Computed values

VNbO4 (#65) by WC -> net moment 0.31 μB/atom
CrI3, sheet by DFT (PBE) -> electron affinity 4.50 eV
Hg4SSe3 (P3m1), +2.4% biaxial strain in the (0001) plane by Stillinger-Weber (force field) -> volume 28.1 Å³/atom
ZrSi7C8 (P3m1) by PET-OMAD-S (machine-learned potential) -> energy of formation -0.16 eV/atom
alpha-TiPt by PW91+SOC -> density of states within about 0.2 eV of the Fermi level 1.065 states/eV per atom, mean Fermi velocity 3.135 10⁵ m/s
Sn2GeSiO8 (Cmm2) by DFT (PBE) -> volume 10.6 Å³/atom
MnVP2O8 (P21/m) by PBE+U -> net moment 0.50 μB/atom
LiCuTa2O6 (#146) by r2SCAN meta-GGA -> calculated smallest direct gap 1.253 eV
PtPdGa2 (#123) by DFT (PBEsol) (remark: doubtful) -> lattice constant c 6.125 Å
CdGeS3 (#160) by PBE+D3(BJ) -> volume 19.8 Å³/atom
FeNiB (Fmmm), +3% uniaxial strain along [001] by MACE-MPA-0 (machine-learned potential) -> energy relative to the unstrained cell 6.887 meV/atom, uniaxial stress, positive in tension 7.660 GPa
ScLuAl2O6 (#51), at 2 gigapascals by DFT (PBE) -> mean electron mass 1.57 m_e
InGa3Al4N8 (#8) by DFT-LDA -> calculated smallest direct gap 2.146 eV
Pb2STe (C2) by r2SCAN meta-GGA (remark: doubtful: it includes the strain energy of another functional's geometry) -> energy relative to the C2/m order 2.580 meV/atom
Zr3Ge3N8 (#146) by PET-MAD-S 1.6 (machine-learned potential) -> elastic constant C44 64.10 GPa, Poisson's ratio (Hill average) 0.256, longitudinal speed of sound in a polycrystal 6.186 km/s, transverse speed of sound in a polycrystal 3.541 km/s, elastic Debye temperature 503.7 K
ordered Cd0.5Zn0.5Br2, nanosheet by HSE06 hybrid DFT -> calculated smallest direct gap 4.543 eV